Calculated properties

SbAsSSe2 (Cm) was studied in DFT (LDA) (remark: doubtful: it includes the strain energy of another functional's geometry), where its energy of mixing from Sb2SSe2 and As2SSe2 in the R-3m structure equals 18.56 meV/atom.
monoclinic SbAs5S3Se6 (Cm, no. 8) was studied in HSE06+D3(BJ) (remark: doubtful: it includes the strain energy of another functional's geometry), where its energy of mixing from Sb2SSe2 and As2SSe2 in the R-3m structure equals 5.037 meV/atom.